DFT results

| Formula | System | Theory | Remark | log10 of the surface reaction rate constant relative to the adsorbed state, k in s⁻¹, T = 250 °C |
|---|---|---|---|---|
| a-SiO2 (4.1 OH/nm²) | reaction O-[C4H12NSi]* + Ti(NMe2)4 → O-Ti(NMe2)3* + [C4H12NSi]NMe2 (Ti(NMe2)4 = tetrakis(dimethylamido)titanium) at a full inhibitor layer of bis(dimethylamino)dimethylsilane (bound by SiMe2(NMe2)2 + H* → SiC4H12N* + C2H7N; 2.1 per nm²), less one molecule per cell,, lateral cell area 1.45 nm², under 10 Pa of gas | transition-state theory on rev-vdW-DF2//r2SCAN+rVV10 | not checked against measurements; a higher saddle may lie on the way; an unconfirmed saddle; one patch of a glass that a learned potential made; the reference layer relaxed to a lower form; the slab has a lower form; with estimated vibrations | -2.9 |